Calculated properties

According to DFT-r2SCAN, Be3F3O3Sc in R3 has a magnetic moment per atom of 0.0 μB/atom.
At the DFT-r2SCAN level, AlBe3CuO5 in R3m shows a magnetic moment per atom of 0.0 μB/atom.
According to DFT-r2SCAN, β-yttrium fluoride has a magnetic moment per atom of 0.0 μB/atom.
At the DFT-HSE06 level, Ga2Se5 in Pnn2 shows a magnetic moment per atom of 0.0 μB/atom.
According to rev-vdW-DF2, Sn3I4Cl2 in Pnma has a magnetic moment per atom of 0.0 μB/atom.
According to r2SCAN+rVV10, PbRaSr2Te4 in Cmmm has a magnetic moment per atom of 0.0 μB/atom.
According to DFT-PBEsol, Ba3Li2O16P4Zr in P-3 has a magnetic moment per atom of 0.0 μB/atom.
According to r2SCAN+rVV10, Ca2O8Sb2Zn in C2/m has a magnetic moment per atom of 0.0 μB/atom.
According to r2SCAN+rVV10, As2Ga2MgS4 in R-3m has a magnetic moment per atom of 0.0 μB/atom.
According to DFT-r2SCAN, technetium carbide in Pm-3m has a magnetic moment per atom of 0.0 μB/atom.
According to DFT-PBEsol, Al3Be in Pm-3m has a magnetic moment per atom of 0.0 μB/atom.
At the DFT-r2SCAN level, Cu7Al in Fm-3m shows a magnetic moment per atom of 0.0 μB/atom.
At the DFT-r2SCAN level, Sc3CoRu3In in R-3m shows a magnetic moment per atom of 0.0 μB/atom.
According to DFT-PBEsol, H2Hf2N in P-3m1 has a magnetic moment per atom of 0.0 μB/atom.
At the r2SCAN+rVV10 level, CdCu2Ga2Hg3Mg2Te10 in C2 shows a magnetic moment per atom of 0.0 μB/atom.
According to r2SCAN+rVV10, CsKSb2Sn2 in P3m1 has a magnetic moment per atom of 0.0 μB/atom.